Formula & Space group & Case & Method & Remark & Principal ²⁹Si hyperfine value (smallest in size) [MHz] & Principal ²⁹Si hyperfine value (middle in size) [MHz] & Principal ²⁹Si hyperfine value (largest in size) [MHz] \\
\hline
4H-SiC & P63mc & Ge on Si's site next to vanadium (V, which isn't a vacancy) on Si's site, 4H polytype, charge 0, spin 1/2, on the hexagonal site of Si and the quasi-cubic site of Si, about Cs symmetry, nucleus: Si with 4 C at 1.86 to 1.90 Å, 3.15 Å from the atom with the most spin, mean of 2 alike & DFT-HSE06 & the isotropic part lacks core polarization & -23.2 & -23.5 & -28.4 \\